DFT results

Formula  Space group  Theory  Remark  Enthalpy of mixing ΔH$_{mix}$ from the P-3 end members SrMg$_{2}$Sb$_{2}$O$_{8}$ and SrZn$_{2}$Sb$_{2}$O$_{8}$ [meV atom⁻¹]
SrMgZnSb2O8  P3  optB88-vdW  doubtful: it includes the strain energy of another functional's geometry  0.335